Compound; Symmetry; Case; Theory; Remark; Ionisation energy [eV]
Al5P3AsSb; R3m; (11-20) surface plane, 6.0-Å-thick slab; DFT-PBEsol; -; 5.02
KP; P212121; (100) surface plane, 15.0-Å-thick slab; PBEsol+D3(BJ); -; 2.48
Ca2SnTe3; P-3m1; (11-20) surface, 13.4 Å film; DFT-PBEsol; -; 4.25
AlSiTe; R-3m; free-standing 2D crystal, 1 monolayer; r²SCAN+SOC; -; 5.06
CdC4N2H4Cl2; C2/m; (100) surface plane, 5.8-Å-thick slab; HISS; -; 7.64
ScTlGeBr6; P312; (11-20) surface plane, 14.0-Å-thick slab; TM; -; 6.47
MgCdZn3Te5; Cm; (010) surface plane, 6.6-Å-thick slab; WC; -; 5.37
Mo2SSeTe2; C2/m; free-standing 2D crystal, 2-layer slab; DFT-r2SCAN; -; 4.13
Ca3SeC3; P-6m2; (11-20) surface, 10.1 Å film; DFT-PBEsol; -; 3.31
Te2SeO7; -; vanadium at the Te position in a sheet, 1/8 substitution; DFT-HSE06; -; 8.83
Cu2SiS3; Fdd2; (010) surface plane, 5.5-Å-thick slab; DFT-r2SCAN; -; 5.52
MgZn3Se3Te; P3m1; (11-20) surface, 8.2 Å film; HISS; -; 6.39
KZn4P3; R-3m; (11-20) surface plane, 4.0-Å-thick slab; DFT-r2SCAN; -; 4.37
SnGeBi4Te8; P2/m; sheet, 2 layers; DFT-r2SCAN; -; 5.04
FrTlCl3; -; (110) slab, ≈8 Å thick, Cl → I substitution at the outermost Cl sites; DFT-r2SCAN; -; 5.60
SnPtS3Se; Cm; free-standing 2D crystal, 3-layer slab; rVV10; doubtful; 6.31
SrCuAs; -; (11-20) slab, thickness ≈ 8 Å, indices referred to the ordered cell; TM; -; 3.33
Cd3STe2; P3m1; (11-20) surface plane, 6.6-Å-thick slab; DFT-r2SCAN; -; 5.69
ZrPt4S5Se5; Cm; free-standing 2D crystal, 2-layer slab; HSE06+D3(BJ); doubtful; 6.01
K3F2Br; Immm; (100) surface plane, 8.5-Å-thick slab; r²SCAN+SOC; -; 5.27
BaCa3Se4; P4/mmm; (110) surface, 15.3 Å film; DFT-HSE06; -; 4.91
Sr2Au2PAs; P-6m2; (11-20) surface, 6.6 Å film; r²SCAN+SOC; -; 3.94
ScSbSe2Te; Cm; free-standing 2D crystal, 1 monolayer; rVV10; doubtful; 4.99
La2CoMnO6; R-3; (11-20) surface, 5.5 Å film; DFT-HSE06; -; 6.45